First-principles data

Crystal  Space group  System  Functional  Remark  Result
zinc-blende indium phosphide  -  oxygen substitutional on phosphorus paired with an oxygen substitutional on phosphorus, charge +2, C2v symmetry, local vibrational mode: the highest of 6, shared by the defect's O and O  DFT (r2SCAN)  the structure may be metastable in r2SCAN  fraction of the mode's kinetic energy on one of the two O atoms of the defect 0.47; mode kinetic energy fraction on the second of the defect's two O atoms 0.46; normalized kinetic energy distribution (KED) weight in the mode for a neighboring In atom 2.19 Å away from the defect's O 0.02; angle of the mode eigenvector to a ⟨111⟩ axis at one of the defect's two oxygen atoms 15 °
wurtzite gallium nitride  P63mc, No. 186  indium substitutional on gallium paired with a boron substitutional on gallium, charge 0, C1 symmetry, local vibrational mode: the 5th highest of 7 found about its light atoms, in a phonon gap  DFT (r2SCAN)  the defect has a further local mode, which wasn't calculated  mode kinetic energy fraction on the defect B 0.22; normalized kinetic energy distribution (KED) weight in the mode for a neighboring N atom 1.62 Å away from the defect's B 0.19; normalized kinetic energy distribution (KED) weight in the mode for a neighboring N atom 1.68 Å away from the defect's B 0.15; normalized kinetic energy distribution (KED) weight in the mode for a neighboring N atom 1.64 Å away from the defect's B 0.14; normalized kinetic energy distribution (KED) weight in the mode for a neighboring N atom 1.69 Å away from the defect's B 0.12; inclination to the c axis of the motion of the boron atom in the defect 80 °